optB88-vdW//rev-vdW-DF2 gives adsorbed MoO2Cl2 on Mo(110) with preadsorbed CO at 10.7 per nm² (A = 1.12 nm²) (remark: the same calculation in rev-vdW-DF2 missed its lab check on clean surfaces; it may split as it lands) a binding energy to the surface (negative if bound) of -1.10 eV and a coverage-induced change in adsorption energy from the clean surface (positive if weaker) of 3.85 eV.